{"compound": "Cd2SnSiAs4", "space_group": "I-4, No. 82", "method": "r2SCAN with spin-orbit coupling", "overall share of the valence edge's spins on one axis in r2SCAN [%]": 50, "spin splitting at the conduction edge in r2SCAN [meV]": 0.000, "linear coefficient of the conduction edge's spin splitting in r2SCAN [eV Å]": 0.03, "share of Rashba's pattern in the conduction edge's spins in r2SCAN [%]": 0.00, "valley splitting of the valence edge in r2SCAN [meV]": 0.000}
{"compound": "YSiH", "space_group": "Cmcm, No. 63", "method": "r2SCAN", "volume [Å³ per atom]": 15.0}
{"compound": "LaPd2In", "space_group": "P63/mmc", "system": "(10-13) surface", "method": "r2SCAN", "surface energy [J/m²]": 1.01}
{"compound": "CsZnBi", "space_group": "P4/nmm, No. 129", "method": "r2SCAN+rVV10", "energy of formation [eV per atom]": -0.35}
{"compound": "MoSi", "space_group": "P213, No. 198", "method": "r2SCAN", "net moment [μB per atom]": 0.00}
{"compound": "GdS2", "space_group": "P21/c, No. 14", "method": "r2SCAN+rVV10", "net moment [μB per atom]": 0.00}
{"compound": "HfTiO4", "space_group": "P21212", "experiment": "HfTiO4 (Pbcn): density = 7.21 g/cm³", "method": "r2SCAN", "density [g/cm³]": 7.15, "energy above competing phases [meV/atom]": 44, "cohesive energy [eV/atom]": 7.25}
{"compound": "Ag2ZrTeO6", "space_group": "R-3", "method": "HSE06", "computed band gap [eV]": 3.48}
{"compound": "In3Sn10Bi3", "space_group": "P-62m", "system": "(0001) surface", "method": "r2SCAN+rVV10", "surface energy [J/m²]": 0.36}
{"compound": "Ti4Al3", "space_group": "P6/mmm", "method": "r2SCAN", "net moment [μB per atom]": 0.00}
{"compound": "CuGaSeS", "space_group": "I212121, No. 24", "method": "r2SCAN", "lattice thermal conductivity in its best direction at 300 K by the Boltzmann equation in r2SCAN [W/(m K)]": 7.28}
{"compound": "MnAl2Si", "space_group": "P21/c, No. 14", "method": "Meep, on r2SCAN with the gap of HSE06", "wire-grid extinction ratio at 365 nm [dB]": 44.3, "wire-grid transmittance at 365 nm [%]": 55}
{"compound": "monoclinic LaTaO4", "space_group": "P21/c", "method": "r2SCAN", "energy of formation [eV per atom]": -3.52}
{"compound": "Zn4SeS3", "space_group": "R3m, No. 160", "method": "derived from AMSET without the carriers' screening of phonons (r2SCAN's bands fitted to HSE06's, with spin-orbit coupling), and from the phonons' Boltzmann equation (r2SCAN+rVV10)", "peak figure of merit with electrons at 900 K for the lattice scaled from 300 K": 0.079}
{"compound": "schafarzikite-type MgSb2O4", "method": "AMSET without the carriers' screening of phonons (r2SCAN's bands fitted to HSE06's, with spin-orbit coupling)", "mobility of electrons at 900 K by AMSET [cm²/(V s)]": 2, "peak power factor with electrons at 900 K by AMSET [μW/(cm K²)]": 3.9, "Seebeck coefficient with 10¹⁹ electrons per cm³ at 900 K by AMSET [μV/K]": -490, "peak figure of merit with electrons at 900 K for an assumed lattice": 0.26, "mobility of electrons at 900 K by AMSET along the second-best axis [cm²/(V s)]": 1, "rate at which polar phonons scatter electrons in the pure crystal at 900 K [per ps]": 666.5}
{"compound": "AgAlSiTe4", "space_group": "I-4, No. 82", "method": "r2SCAN+rVV10", "net moment [μB per atom]": 0.00}